Simulation summary

With r2SCAN+rVV10//rev-vdW-DF2, we obtain for cyclo[C(CHCH2)CCCHCH]* + O* → cyclo[C(CHCH)CCCHCH]* + OH* on Ru(10-15) (remark: the same calculation in rev-vdW-DF2 missed its lab check) an activation barrier with respect to the separately adsorbed reactants of 1.38 eV. Calculations on the CH2CCHC* + O* → CHCCHC* + OH* step on the (111) surface of Rh with optB88-vdW//rev-vdW-DF2 (remark: the same calculation in rev-vdW-DF2 missed its lab check) yield an activation barrier with respect to the separately adsorbed reactants of 1.59 eV. Calculations on the reaction CCHCHCHCC* + O* → CCCHCHCC* + OH* on Mo(321) with optB88-vdW//rev-vdW-DF2 (remark: the same calculation in rev-vdW-DF2 missed its lab check) yield an activation barrier with respect to the separately adsorbed reactants of 1.71 eV. With optB88-vdW//rev-vdW-DF2, we obtain for the surface reaction AlH3F* + TiF3* → TiHF3* + AlH2F* on the Al-terminated γ-TiAl(110) surface (remark: the same calculation in rev-vdW-DF2 missed its lab check; a bond is so stretched that an adsorbate may be little more than its pieces; the barrier may be far too high, as the path may not begin at the reactant's lowest pose; the path may not begin at the reactant's pose) an activation barrier with respect to the separately adsorbed reactants of 0.70 eV.